* Gd6FeBi2 (P-62m): r2SCAN formation energy per atom -0.55 eV/atom